When CPtZr2 (P6_3/mmc, No. 194) is calculated with r2SCAN, the enthalpy of formation is -0.91 eV per atom. We ran r2SCAN+rVV10 on rock salt ORa and found that its enthalpy of formation is -2.60 eV per atom. We ran r2SCAN on CsCuHfSe3 (Cmcm, No. 63) and found that its enthalpy of formation is -1.31 eV per atom. When RbLiMoO4 (P213) is calculated with r2SCAN, the enthalpy of formation is -2.31 eV per atom. We ran r2SCAN on AgKO2 (Cmcm, No. 63) and found that its enthalpy of formation is -0.76 eV per atom. We ran HSE06 on Cd3SeI4 (P1) and found that its enthalpy of formation is -0.71 eV per atom. We ran r2SCAN on P2Ru2Th (I4/mmm, No. 139) and found that its enthalpy of formation is -1.08 eV per atom. We ran r2SCAN on BNaO8S2 (P-4, No. 81) and found that its enthalpy of formation is -1.70 eV per atom. When Fe5Si3 (R-3m, No. 166) is calculated with r2SCAN, the enthalpy of formation is -0.23 eV per atom. When Fe5Si3 (P63/mcm) is measured, the formation enthalpy is -245 kJ/mol (298 K). When Fe2GeO5 (P1, No. 1) is calculated with r2SCAN+U, the enthalpy of formation is -1.75 eV per atom. We ran r2SCAN+rVV10 on Na2IrO4 (P21/c) and found that its enthalpy of formation is -1.25 eV per atom. We ran PBE on Cl2N2ScV (P2_1/m, No. 11) and found that its enthalpy of formation is -1.36 eV per atom.